Simulation summary

optB88-vdW//rev-vdW-DF2 gives the reaction Ru(Me-amd)2(CO)2* + O* → Ru(Me-amd)(CO)2* + CH3NC(CH3)(O)NCH3* on Ru(0001) (Me-amd: N,N'-dimethylacetamidinate) (remark: the same calculation in rev-vdW-DF2 missed its lab check; the saddle is only one stage's, and another may be higher; the barrier may be far too high, as the path may not begin at the reactant's lowest pose; DFT didn't follow the whole path) an energy barrier measured from the isolated adsorbed reactants of 2.37 eV.

optB88-vdW//rev-vdW-DF2 predicts that Ni(CH2CHCH2)* + H* → Ni* + CH3CHCH2* on Ni(111) (remark: the same calculation in rev-vdW-DF2 missed its lab check; the saddle is only one stage's, and another may be higher; DFT didn't follow the whole path) has an energy barrier measured from the isolated adsorbed reactants of 0.89 eV.

optB88-vdW//rev-vdW-DF2 gives the reaction MoH2Cp2* + H* → MoHCp2* + H2* on Mo(321) precovered with 10.8 H per nm² (surface cell area 1.67 nm²) (remark: the same calculation in rev-vdW-DF2 missed its lab check on clean surfaces' barriers; an adsorbate's ring lies on the surface, and has nearly left its metal; the barrier may be too high, as the path starts above the reactants' lowest state) an energy barrier measured from the isolated adsorbed reactants of 2.16 eV.

rev-vdW-DF2 predicts that the reaction Rh(acac)(cod)* + H* → Rh(cod)* + Hacac* on Rh(100) (Hacac: acetylacetone (enol), acac: acetylacetonate, cod: 1,5-cyclooctadiene) (remark: this method missed its lab check; the saddle is only one stage's, and another may be higher; DFT didn't follow the whole path) has an energy barrier measured from the isolated adsorbed reactants of 0.88 eV.

optB88-vdW//rev-vdW-DF2 gives the reaction Ir(MeCp)(chd)* + O* → Ir(cyclo[CH2CHCHCHCHCH])(MeCp)* + OH* on Ir(211) precovered with 7.7 O per nm² (1.82 nm² cell, chd: 1,3-cyclohexadiene) (remark: the same calculation in rev-vdW-DF2 missed its lab check on clean surfaces' barriers; an adsorbate's ring lies on the surface, and has nearly left its metal; an adsorbed state may be short-lived; the barrier may be far too high, as the path may not begin at the reactant's lowest pose) an energy barrier measured from the isolated adsorbed reactants of 1.64 eV.

optB88-vdW//rev-vdW-DF2 predicts that the step MoCl5* + SiCl3* → MoCl4* + SiCl4* on the Mo/Si-terminated (110) facet of tetragonal MoSi2 (remark: the same calculation in rev-vdW-DF2 missed its lab check) has an energy barrier measured from the isolated adsorbed reactants of 0.70 eV.

optB88-vdW//rev-vdW-DF2 gives H2O* + I* → HI* + OH* on Al-terminated D0₂₃-ZrAl3(110) (remark: the same calculation in rev-vdW-DF2 missed its lab check) an energy barrier measured from the isolated adsorbed reactants of 0.73 eV.

r²SCAN+rVV10//rev-vdW-DF2 gives the reaction step from WOF4* and Si(CH3)3* to WOF3* and SiF(CH3)3* on the W(110) facet (remark: the same calculation in rev-vdW-DF2 missed its lab check; the path may rise further; a lower minimum lies just before the saddle; only an estimate, as no saddle converged; further bonds break past the saddle) an energy barrier measured from the isolated adsorbed reactants of 1.24 eV.

RPBE//rev-vdW-DF2 gives the reaction NH2* + O* → NH* + OH* on Si/Ti-terminated C54-TiSi2(131) (axes a < b < c) (remark: a much lower path may exist) an energy barrier measured from the isolated adsorbed reactants of 1.45 eV.

r²SCAN+rVV10//rev-vdW-DF2 predicts that the reaction Al(N(CH3)2)* + H* → Al* + HN(CH3)2* on Al/Cu-terminated η2-CuAl(001) (axes b < c < a) (remark: the same calculation in rev-vdW-DF2 missed its lab check; the saddle is only one stage's, and another may be higher; a lower path, on which other bonds change too, may exist; DFT didn't follow the whole path) has an energy barrier measured from the isolated adsorbed reactants of 1.69 eV.

rev-vdW-DF2 predicts that the CHCHCCHCH2CHC* + O* → CCHCH2CHCCHC* + OH* step on the (111) surface of Pt (remark: this method missed its lab check) has an energy barrier measured from the isolated adsorbed reactants of 1.60 eV.

rev-vdW-DF2 predicts that the reaction Hf(CH3O)(MeCp)2(CH3)* + H* → Hf(CH3O)(MeCp)2* + CH4* on Si-terminated HfSi(210) (axes b < c < a) (remark: this method missed its lab check) has an energy barrier measured from the isolated adsorbed reactants of 1.81 eV.

optB88-vdW//rev-vdW-DF2 gives the reaction Sc(MeCp)2* + H* → Sc(MeCp)* + MeCpH* on Sc/Si-terminated ScSi(010) (axes c < a < b) (MeCpH: 1-methylcyclopentadiene) (remark: the same calculation in rev-vdW-DF2 missed its lab check; the saddle is only one stage's, and another may be higher; DFT didn't follow the whole path) an energy barrier measured from the isolated adsorbed reactants of 2.35 eV.

rev-vdW-DF2 predicts that the surface step RuF5* + Al* → RuF4* + AlF* on the Al-terminated RuAl(100) surface carrying 14.9 preadsorbed Al per nm² (surface cell area 1.07 nm²) (remark: this method missed its lab check on clean surfaces' barriers; the surface itself rearranges; it may split as it lands; the layer is metastable; the barrier may be too low, as DFT didn't follow the whole path; further bonds break past the saddle) has an energy barrier measured from the isolated adsorbed reactants of 0.40 eV.

RPBE//rev-vdW-DF2 predicts that the reaction Ti(CH3)(NH2)Cp2* + H* → Ti(NH2)Cp2* + CH4* on N/Ti-terminated TiN(100) has an energy barrier measured from the isolated adsorbed reactants of 0.91 eV.

RPBE//rev-vdW-DF2 gives the reaction Hf(CH3O)(MeCp)2(CH3)* + H* → Hf(CH3O)(MeCp)2* + CH4* on Hf/N-terminated HfN(100) (remark: the barrier may be far too high, as the path may not begin at the reactant's lowest pose) an energy barrier measured from the isolated adsorbed reactants of 2.53 eV.